Task: estimate the r²SCAN result for the point defect In_Sr in cubic perovskite strontium metasilicate (substituted fraction x = 1/8).
Answer: net spin moment of the cell 1 μB and largest spin moment on one atom 0.471 μB